Computed values

We ran rev-vdW-DF2 on cyclo[CH(SiI)CHCHCHCH]* on Si-terminated hexagonal MoSi₂(101̄1) and found that its shortest bond from adsorbate I to surface Si is 2.82 Å, its shortest bond from adsorbate Si to surface Mo is 2.55 Å, its shortest bond from adsorbate Si to surface Si is 2.67 Å, its shortest bond from adsorbate C to surface Si is 1.94 Å, its I-Si bond length within the adsorbate is 2.84 Å and its Si-C bond length within the adsorbate is 1.95 Å. We ran rev-vdW-DF2 on SiI2 adsorbed on Si-terminated C49-TiSi2(021) (axes a < c < b) (remark: an adsorbate has partly split; some starts fell apart, so it may be short-lived) and found that its shortest bond from adsorbate I to surface Si is 2.65 Å, its shortest bond from adsorbate I to surface Ti is 2.98 Å, its shortest bond from adsorbate Si to surface Si is 2.34 Å, its shortest bond from adsorbate Si to surface Ti is 2.50 Å and its longest I-Si bond length within the adsorbate is 3.00 Å.